Measurements on unstrained Pd (Fm-3m) find a plasma energy of 5.67 eV (from infrared Drude fit, optical). When Pd [Fm-3m] (+1.2% uniaxial strain along [110]) is calculated with rSCAN, the DOS near E<sub>F</sub> (about ±0.2 eV) is 2.161 states/eV per atom, the average electron speed at the Fermi level is 2.926 10⁵ m/s, the direction-averaged Drude plasma frequency is 7.295 eV, the direction-averaged ρλ is 4.448 10⁻¹⁶ Ω m², the E(ε) − E(0) is 0.744 meV per atom and the uniaxial stress (+ tensile, − compressive) is 1.231 GPa. When V<sub>6</sub>RuMo [#38] is calculated with HSE06, the DOS near E<sub>F</sub> (about ±0.2 eV) is 0.836 states/eV per atom. We ran HSE06 on TiNiSi4 [P4/mmm] (+1.6% biaxial strain in the (100) plane, other dimensions held) and found that its DOS near E<sub>F</sub> (about ±0.2 eV) is 0.295 states/eV per atom. When Ca2RhNiGe2 [P-4m2] is calculated with HSE06, the DOS near E<sub>F</sub> (about ±0.2 eV) is 0.666 states/eV per atom, the elastic tensor component C<sub>11</sub> is 90.16 GPa, the elastic tensor component C<sub>12</sub> is -1.47 GPa, the elastic tensor component C<sub>13</sub> is 53.79 GPa, the elastic tensor component C<sub>33</sub> is 85.03 GPa and the elastic tensor component C<sub>44</sub> is 39.17 GPa. When ZrAu<sub>2</sub>Al [#194] is calculated with rev-vdW-DF2, the DOS near E<sub>F</sub> (about ±0.2 eV) is 0.526 states/eV per atom. We ran PBEsol on V2Al [Cmcm] and found that its DOS near E<sub>F</sub> (about ±0.2 eV) is 0.891 states/eV per atom, its Voigt–Reuss–Hill shear modulus is 64.97 GPa, its aggregate Young's modulus Y (VRH) is 172.4 GPa, its ν (Hill average) is 0.327, its speed of sound (longitudinal, polycrystalline) is 6.944 km s⁻¹ and its transverse sound velocity v<sub>t</sub> of the polycrystalline aggregate is 3.520 km s⁻¹. We ran HSE06 on TiMo5Si4 [P4/mmm] and found that its DOS near E<sub>F</sub> (about ±0.2 eV) is 0.541 states/eV per atom. We ran TASK on Hg<sub>4</sub>SnS<sub>4</sub>Te [#160] and found that its DOS near E<sub>F</sub> (about ±0.2 eV) is 0.206 states/eV per atom. When Au<sub>5</sub>Al<sub>3</sub> [#65] is calculated with PBEsol, the DOS near E<sub>F</sub> (about ±0.2 eV) is 0.229 states/eV per atom. We ran LDA on Ta<sub>3</sub>Ir<sub>5</sub> [#38] and found that its DOS near E<sub>F</sub> (about ±0.2 eV) is 0.564 states/eV per atom. When GaAl<sub>3</sub>N<sub>3</sub>Sb [#156] is calculated with BEEF-vdW, the DOS near E<sub>F</sub> (about ±0.2 eV) is 0.144 states/eV per atom. When ScMnAsO [#129] (+1% equibiaxial strain in (001)) is calculated with HISS, the DOS near E<sub>F</sub> (about ±0.2 eV) is 0.133 states/eV per atom, the spin polarization ratio near the Fermi energy is 24.68 %, the highest spin moment of any atom is 4.470 μ_B, the E(ε) − E(0) is 1.890 meV per atom and the ⟨σ<sub>∥</sub>⟩ (tension positive) is 1.727 GPa. When Pt<sub>4</sub>Pb [#87] is calculated with HSE06, the DOS near E<sub>F</sub> (about ±0.2 eV) is 0.497 states/eV per atom, the elastic tensor component C<sub>11</sub> is 234.8 GPa, the elastic tensor component C<sub>12</sub> is 203.8 GPa, the elastic tensor component C<sub>13</sub> is 191.7 GPa, the elastic tensor component C<sub>33</sub> is 220.2 GPa and the elastic tensor component C<sub>44</sub> is 5.46 GPa. When HfGe [#63] is calculated with r2SCAN+SOC, the DOS near E<sub>F</sub> (about ±0.2 eV) is 0.287 states/eV per atom. We ran WC on Nb<sub>3</sub>In [#123] (remark: doubtful) and found that its DOS near E<sub>F</sub> (about ±0.2 eV) is 0.658 states/eV per atom and its average electron speed at the Fermi level is 2.991 10⁵ m/s. When IrRhCdAl [#216] is calculated with OFR2, the DOS near E<sub>F</sub> (about ±0.2 eV) is 0.308 states/eV per atom and the average electron speed at the Fermi level is 7.555 10⁵ m/s.